Simulation summary

[r2SCAN+rVV10] CsLuO2 (P-3m1): magnetic moment = 0.0 μB per atom
[r2SCAN+rVV10] Ruddlesden–Popper Cs2PbI4: formation energy = -1.3 eV per atom
[HSE06 hybrid DFT] cubic Pb2ScTaO6 (Fm-3m): magnetic moment = 0.0 μB per atom
[r2SCAN meta-GGA] GaAlB2O6 (C2/c): volume = 8 Å³ per atom